First-principles data

crystal  space group  method  result
ZnHf₃N₂  No. 194  r²SCAN  G 98.3 GPa; E 250 GPa; negative ratio of transverse to axial strain 0.27; crystallographic density Dx 12.3 g cm⁻³; bulk modulus 182 GPa; AU 0.46
HfPd₄Al₅  No. 123  r²SCAN  real part of the relative permittivity at 633 nm -5.8; Im(ε) at 633 nm 12
ordered LiTa₀.₅Nb₀.₅O₃  No. 99  HSE06  calculated E_gap 3.6 eV
Rb₃NpO₄  No. 13  r²SCAN  net magnetization 0.2 μ_B/atom